DFT results

crystal & symmetry & case & functional & atomic volume [A^3/atom] \\
\hline
Ba$_{3}$Mg$_{4}$Zn$_{2}$Sb$_{6}$ (barium magnesium zinc antimonide) & #157 & -1.6% axial strain in the [11$\bar{2}$0] direction & PET-MAD-S 1.6 (machine-learned potential) & 31.0 \\